DFT results

r2SCAN run on GaP, Ag migration by the interstitial mechanism, zinc-blende, charge +1 finished: migration energy for three-dimensional diffusion = 0.33 eV
r2SCAN run on trigonal Zn₄Ta₂O₉ (P-3c1), (10-11) facet, terminated by O (out of 3 O), with Zn (out of Zn₂Ta), O, 2 O, ZnTa (out of Zn₂Ta), 2 O (out of 3 O) and Zn₂Ta beneath, from the bulk band edges finished: IP = 7.06 eV